Simulation summary

We ran HSE06-D3(BJ)//r²SCAN+rVV10 with a ωB97M-V cluster correction on the etch step (*O)3SiBr + HF(g) → (*O)2SiBrF + *OH (HF breaking the Si-O back bond) on α-cristobalite SiO2(101) surface with 4.9 single silanols/nm² (simulation box with 1.63 nm² in-plane area) (remark: r2SCAN+rVV10 missed its lab check on barriers) and found that its activation energy from the adsorbed state is 1.64 eV, its transition-state energy relative to the separated reactants is 1.07 eV, its reverse activation energy is 0.32 eV and its overall activation barrier ΔE‡ (largest uphill difference between any state and a subsequent one) is 1.64 eV.
When Hf0.5Zr0.5O2:Gd (Pca2₁, 6.25% cation-site substitution, 1.56% of O sites vacant for charge balance) ((001) epitaxial film, biaxial strain of -3%, alloy modelled by one Hf15Zr15Gd2O63 SQS, spatially uniform switching via a tetragonal structure) is calculated with DFT (LDA) (remark: the same calculation in r2SCAN+rVV10 missed its lab check; real films switch at far lower fields), the intrinsic coercive field from the maximum slope of the switching path, forward is 8.9 MV/cm and the backward-switching intrinsic Ec, from the steepest gradient of the energy–polarization path is 7.3 MV/cm.